With r2SCAN on HSE06 geometries, we obtain for vanadium substituting for In in bixbyite In2O3 in Ia-3 (charge state +1, total spin 1/2, In site with CN = 6 (avg. In–O 2.19 Å), point group ≈ C2) a total spin-up minus spin-down population of the In atoms of 0.02 electrons, a total spin-up minus spin-down population of the O atoms of -0.03 electrons and a total spin-up minus spin-down population of the V atoms of 1.00 electrons.